r2SCAN meta-GGA predicts that a Zn atom (bonded to 4 O; 3.27 Å from the defect) at interstitial H (charge -1; as H on metal; nearest metals Zn at 1.6 Å, In at 2.0 Å, Zn at 3.2 Å, Zn at 3.3 Å and In at 3.7 Å) in amorphous InGaZnO4 with a low mass density of 5.53 g cm⁻³ (remark: such values missed their lab check; a learned potential made the glass; usually not the lowest form at this charge) has a ⁶⁷Zn C_Q of 26.0 MHz and an EFG asymmetry parameter η of 0.56.